First-principles data

compound, symmetry, theory, remark, result
Mn4Fe5Ga2Ge3, Cmmm, r²SCAN, -, total magnetic moment per atom 0.00 Bohr magnetons per atom
F6 In1 Sc1, R-3, r2SCAN+rVV10, -, formation energy per atom -3.55 eV per atom
(001) Hf2 Sb3 Sn1 surface, P-4m2, r2SCAN+rVV10, -, surface energy 1.08 J m⁻²
4H polytype of SiC containing 10^20.35 Al dopant atoms/cm³ after growth at 2200 °C with anion share 1, -, our DFT code (r2SCAN), "in holes, at the solubility limit", base-10 logarithm of the doping limit per cm³ 20.65
"Si, doped with 10^19.4 cm⁻³ B, grown at 1200 °C with 10^−3.5 bar of hydrogen", -, VASP (PBEsol with hybrid band edges), "in holes, at the solubility limit", base-10 logarithm of the doping limit per cm³ 19.95
F6 La1 Pb1 Tl1, P-6, r²SCAN, -, calculated band-gap energy 3.77 eV
Ac1 S1, P6_3/mmc, r2SCAN+rVV10, -, density 7.48 g cm⁻³; decomposition energy ΔEd (compound minus competing phases) 30 meV atom⁻¹; cohesive energy per atom 5.76 eV per atom; density of states at the Fermi level 0.07 per eV per atom
(0001) Ba1 Rb2 Te2 surface, P-3m1, r2SCAN+rVV10, -, surface energy 0.17 J m⁻²